Calculated properties

Q: What does r2SCAN+rVV10 give for SrF2(110) grown on SnO2(100)?
A: The work of separation is 0.671 J/m², the shortest distance across is 2.05 Å and the interface dipole is -2.40 eV.

Q: What does r2SCAN+rVV10 give for TmIn3(111) grown on SrZn2P2(0001) (remark: this method failed a lab check: work of separation)?
A: The work of separation is 0.950 J/m².

Q: What does r2SCAN+rVV10 give for monoclinic Ga2O3(100) grown on SiGe(110)?
A: The work of separation is 0.361 J/m², the shortest distance across is 1.77 Å and the interface dipole is -0.392 eV.

Q: What does r2SCAN+rVV10 give for I4/mmm Ba2ZrO4(110) on Pmc21 AlGaN2(100) [wurtzite (11-20)]?
A: The work of separation is 1.95 J/m², the shortest distance across is 1.77 Å and the interface dipole is -1.30 eV.

Task: estimate the r2SCAN+rVV10 result for NaCl(100) grown on GaSb(100).
Answer: work of separation 0.218 J/m², shortest distance across 2.65 Å and interface dipole -0.562 eV

Task: estimate the r2SCAN+rVV10 result for Mg(0001) grown on ZrSiS(001).
Answer: work of separation 0.762 J/m², shortest distance across 2.45 Å and contact potential -0.951 eV

Q: What does r2SCAN+rVV10 give for KErS2(10-14) grown on InGaZnO4(11-20)?
A: The work of separation is 1.61 J/m², the shortest distance across is 2.19 Å and the interface dipole is -0.910 eV.

Task: estimate the r2SCAN+rVV10 result for Ir(110) grown on Co2MnGa(110).
Answer: work of separation 5.33 J/m², shortest distance across 2.52 Å and contact potential 0.0993 eV